According to DD-RSH-CAM, neutral Hᵢ in AgCN₄H₄ (P1̄, no. 2) (periodic cell with 40 atoms) has a theoretical largest gap near E_F of 4.451 eV, a theoretical electronic gap between occupied and empty levels of 4.451 eV and a total spin moment m_s of the cell of 1 μB.

According to rev-vdW-DF2, a slab cut parallel to the (001) plane of gallium dibromide (around 10 angstroms thick, outermost bromine swapped out for chlorine) has an average distance from each atom to its closest neighbor of 2.431 Å, a thickness d from the bottommost to the topmost atom of 8.788 Å and a shortest interatomic distance between a substituted site and the remainder of the film of 2.200 Å.

In the lab, Cd0.75Hg0.25Te (alloy, F-43m) shows an optical gap of 1.15 eV (film, electrodeposited as x = 0.72, annealed at 300 C with Hg loss, optical absorption). According to HSE06, neutral Cd_{Hg} in ordered Cd₀.₇₅Hg₀.₂₅Te (Pmm2, no. 25) (periodic cell with 32 atoms) has a theoretical largest gap near E_F of 1.166 eV and a theoretical electronic gap between occupied and empty levels of 1.166 eV.

According to GGA-PBEsol, LuVO₃ perovskite has a heat of formation of -2.97 eV atom⁻¹.

According to r2SCAN+SOC, a (100)-oriented surface of Pd₂Au₃Sn₂ (C2/m, no. 12) (9.2-Å-thick slab) has a work function φ of 4.60 eV.

According to PET-MAD-S 1.6 (machine-learned potential), neutral v_{Si} (next to 1 Ge, 1 Nb, 4 Si and 4 W) in NbWGe₂Si₂ (P4mm, no. 99) (relative to the pure elements, supercell of 24 atoms) has a formation enthalpy of 2.41 eV.

At the r²SCAN level, a (101̄0)-oriented surface of LiSnS₂ (R3̄m, no. 166) (8.7-Å-thick slab) shows a VBM depth below vacuum of 5.15 eV.

At the GGA-PBEsol level, Cd_{Al} (site 1 of 5) in ordered W₀.₅Mo₀.₅Al₅ (P312, no. 149) (1/30 substitution) shows a substitutional energy of 1.25 eV.